r2SCAN run on Dy2O3 (P-3m1), (0001) surface finished: cation-site H2O adsorption energy = -0.68 eV, cation-site NH3 adsorption energy = -0.68 eV, adsorption energy difference (H2O minus NH3) at a metal or metalloid cation site = 0.00 eV
r²SCAN+U run on Cu3VO4 (C2/c), (31-2) surface, on: cation finished: cation-site H2O adsorption energy = -1.09 eV, cation-site NH3 adsorption energy = -1.54 eV, adsorption energy difference (H2O minus NH3) at a metal or metalloid cation site = 0.45 eV